First-principles data

Task: estimate the DFT (r2SCAN) result for BeCdSi2P4 (space group I-42m).
Answer: magnetic moment per atom 0.00 μB per atom

Q: What does DFT (r2SCAN) give for the (111) face of Co2C (dicobalt carbide) (space group Pnnm, no. 58)?
A: The E_surf is 2.11 J m-2.

Q: What does hybrid DFT (HSE06) give for Ag2HgGeSe3S (space group Cm, no. 8)?
A: The calculated band-gap energy is 0.83 eV.

Task: estimate the DFT (r2SCAN) result for Rh3Zn5 (space group Cmmm).
Answer: E_form -0.43 eV atom⁻¹